Calculated properties

formula	symmetry	system	method	remark	result
HfO2	Pca21	silicon-for-hafnium substitution complexed with a strontium-for-hafnium substitution, q = -2, point group C1	r2SCAN	-	mean distance from Si to 4 O neighbours (for the defect's Si) 1.678 Å; net spin moment 0 μB
m-ZrO2	-	lanthanum-for-zirconium substitution complexed with a silicon-for-zirconium substitution, q = -1, point group C1	HSE06 at r²SCAN's lattice	-	mean distance from Si to 4 O neighbours (for the defect's Si) 1.654 Å
bixbyite In2O3	Ia-3	Si on In's site next to interstitial O, charge -1, C1 symmetry	RPBE at r²SCAN's lattice	further local modes may be missing	mean distance from Si to 4 O neighbours (for the defect's Si) 1.654 Å